With HISS+SOC, we obtain for tetragonal Ba₂IrO₄ (space group No. 139) (-1% biaxial strain parallel to (001)) a N(E) within ~0.2 eV of E_F of 0.159 states/eV per atom, an energy relative to the unstrained structure of 3.161 meV per atom and an average in-plane stress (tensile positive) of -3.467 GPa. With GGA-PBEsol, we obtain for Ti2CrCoPt2Al2 (space group Pmmm) (-0.75% uniaxial strain along [100]) a longest Al bond length in the first coordination shell of 3.127 angstrom and an average lateral strain of 0.272 %. Calculations on BaBi2O4 (space group Cmcm) with r2SCAN meta-GGA yield an E_f of -1.73 eV per atom. Calculations on KBaSb (space group P-62m) with N12 yield an elastic-constant Debye temperature T_D of 164.8 K. Calculations on trigonal ZrI₂ (space group No. 164) with OFR2 (remark: doubtful: it includes the strain energy of another functional's geometry) yield a structural energy difference relative to the R3m form of 126.4 meV per atom. With HSE06 hybrid DFT, we obtain for rhombohedral MgY₂Ni₉ (space group No. 160) (-0.75% biaxial strain parallel to (101̄0)) a N(E) within ~0.4 eV of E_F of 0.267 states/eV per atom, a spin polarization near E_F of 4.03 % and a maximum atom-resolved spin moment of 0.677 Bohr magnetons. Calculations on monoclinic Ag₂ZnSiSe₂Te₂ (space group No. 5) (uniaxial strain ∥ [100]: +1%) with r2SCAN meta-GGA yield an energy relative to the unstrained structure of 0.342 meV per atom and an applied uniaxial stress (σ > 0 for tension) of 0.425 GPa. With r2SCAN meta-GGA, we obtain for orthorhombic Sc₂VAsO₈ (space group No. 38) (remark: doubtful) a hole conductivity effective mass (directional harmonic mean) of 2.030 m_0.